[optB88-vdW//r2SCAN+rVV10] amorphous SiO2 with 4.1 OH per nm², reaction W(CO)6 → W(CO)5* + CO at a full inhibitor layer of (dimethylamino)trimethylsilane (bound by SiMe3(NMe2) + H* → SiC3H9* + C2H7N; 2.8 per nm²), 1.45 nm² cell (remark: not checked against measurements; an unconfirmed saddle; one patch of a glass that a learned potential made; the slab has a lower form): transition-state energy relative to the separated reactants = 1.38 eV, Ea from the adsorbed state = 2.11 eV, ETS(inhibited) − ETS(uninhibited), each at its best site = 1.05 eV
[ωB97X-D3(BJ)] gaseous PtF5⁻, singlet, anion of: platinum pentafluoride: zero point energy (ZPE) = 0.277 eV, lowest harmonic vibrational frequency = 106 cm-1, highest harmonic frequency ω_max = 694 cm-1
[HSE06 hybrid DFT] Ga dangling bond (backed by two As and one O) with added F near the interface of Al2O3 on cation-terminated In0.5Ga0.5As(001), 0.4 Å into the In0.5Ga0.5As from interface 1, the upper cation-terminated (001) face of In0.5Ga0.5As against Al2O3 (remark: one site in one model; the site was built around H, so may be tight; a lower structure may be missing; not checked against measurements): ΔE_rxn for passivation at EF = (EC + EV)/2 of In0.5Ga0.5As (molecular F2 reservoir, negative = exothermic) = -3.87 eV, passivation reaction energy (negative if exothermic) from HF, releasing 1/2 H2 (Fermi level at mid-gap of In0.5Ga0.5As) = -0.97 eV
[r2SCAN meta-GGA] InGaZnO4 quenched into the amorphous state at 3 K ps⁻¹, Ga atom (bonded to 4 O; to 5 O without the defect; 3.14 Å from the defect) at an O vacancy (charge 0; the missing O was bonded to 1 In, 1 Ga and 2 Zn; nearest metals Zn at 1.4 Å, Zn at 1.7 Å, In at 2.3 Å, Ga at 2.7 Å and Ga at 3.1 Å) (remark: such values missed their lab check; a learned potential made the glass; includes a lasting rearrangement of the glass): gallium-71 quadrupolar coupling C_Q = 16.4 MHz, electric-field-gradient (EFG) asymmetry η = 0.67
[HSE06 (partly with r2SCAN force constants) + T-matrix and Boltzmann transport] diamond cubic Si [Fd-3m], interstitial N, charge +1, no free-carrier scattering, 1e20 defects/cm³ (remark: the same calculation in r2SCAN missed its lab check on dopants that give free carriers; from a small supercell, whose images affect the defect strongly): phonon thermal conductivity kph at 300 K for a Casimir length of 20 nm = 13.6 W/m-K, phonon thermal conductivity kph at 300 K for a Casimir length of 100 nm = 25.8 W/m-K, phonon thermal conductivity kph at 300 K for a Casimir length of 1000 nm = 39.1 W/m-K
[r2SCAN meta-GGA] ordered Hf0.5Zr0.5O2 [Pc, no. 7], substitutional W on the Hf site, net spin 1 μB at charge -5 and 0 μB at charge -6 (remark: one charge is never the lowest (negative U); the same atoms are lower as another defect; an unsure charge correction; one charge would lose its carrier to a band; the carrier changes its orbital on the way; from an extrapolated curve; such barriers missed their lab check, and real ones can be far lower): Marcus barrier for electron capture in charge state -5 = 0.42 eV
[r2SCAN+rVV10] a shorted capacitor of wurtzite Al0.67Sc0.33N (0001) between Mo(110) electrodes, 8 cation planes thick, ordered alloy with zigzag chains of the rarer cation, bcc Mo strained to fit the film, abrupt single-domain model, with 1 N added for each outermost cation at its top interface, polarized toward the top interface, planes counted from the interface that the polarization points away from (remark: not checked against measurements): layer-resolved out-of-plane cation–anion polar shift (cation layer 7) = 0.53 Å, layer-resolved out-of-plane cation–anion polar shift (cation layer 8) = 0.55 Å
[r2SCAN on rescaled PBEsol geometries] cobalt aluminide [Pm-3m, no. 221], free-standing 0.71 nm thick (100) film, 5 atomic layers, both faces Al-terminated, 300 K, current along [011] (remark: not checked against measurements): conductance per unit width in the ballistic limit (Fermi energy shifted by -0.2 eV) = 6.93 G₀/nm, conductance per unit width in the ballistic limit (Fermi energy shifted by -0.1 eV) = 6.60 G₀/nm, conductance per unit width in the ballistic limit (Fermi energy shifted by +0.1 eV) = 6.86 G₀/nm, conductance per unit width in the ballistic limit (Fermi energy shifted by +0.2 eV) = 7.19 G₀/nm